At the a dielectric-dependent hybrid + spin-orbit coupling level, a calcium zirconate/LaScxLu1−xO3 (x = 0.5) heterostructure grown on CaZrO3(001) shows a valence band discontinuity ΔE_v (positive if higher in CaZrO3) of -0.923 eV, a calculated bandgap of CaZrO3 of 6.155 eV and a calculated bandgap of LaSc0.5Lu0.5O3 of 6.335 eV.

According to a dielectric-dependent hybrid + spin-orbit coupling, a β-AlInxGa1−xO3 (x = 0.25)/β-(AlxGa1−x)2O3 (x = 0.25) heterostructure grown on β-AlIn0.25Ga0.75O3(−201) (remark: this method failed a lab check: barrier for holes) has a valence band discontinuity ΔE_v (positive if higher in β-AlIn0.25Ga0.75O3) of -0.008 eV.

At the HSE06 + spin-orbit coupling level, a Hg0.5625Mg0.4375S0.5Te0.5/Hg0.4375Cd0.5625S0.375Se0.625 heterostructure grown on CdSe(001) shows a conduction band discontinuity ΔE_c (positive if higher in Hg0.4375Cd0.5625S0.375Se0.625) of -0.525 eV, a valence band discontinuity ΔE_v (positive if higher in Hg0.5625Mg0.4375S0.5Te0.5) of 0.190 eV, a calculated bandgap of Hg0.5625Mg0.4375S0.5Te0.5 of 1.107 eV and a calculated bandgap of Hg0.4375Cd0.5625S0.375Se0.625 of 0.772 eV.

According to r²SCAN with HSE06 band edges, Mo3Al on amorphous HfSiO4 (remark: a learned potential made the glass; doubtful) has a p-SBH of 4.786 eV.

According to r²SCAN+rVV10, titanium aluminide (101) on molybdenum mononitride (10−10) has an equilibrium interface separation d_eq of 1.56 Å.

According to r²SCAN+rVV10, a rhombohedral HgIn (11-20)/cubic niobium monoxide (100) stack has a work of separation of 2.44 J/m^2, a shortest nearest-neighbour distance across the interface of 2.84 Å and a work function of HgIn minus that of NbO of 0.61 eV.

According to r²SCAN+rVV10 with HSE06 band edges, 1L-MoxW1−xTe2 (x = 0.75)/1L-indium monoselenide has a conduction band discontinuity ΔE_c (positive if higher in Mo0.75W0.25Te2) of 0.351 eV.

At the HSE level, F-43m BeTe(110) on I-42d CuGaSe2(110) shows a valence band discontinuity ΔE_v (positive if higher in BeTe) of 0.30 eV.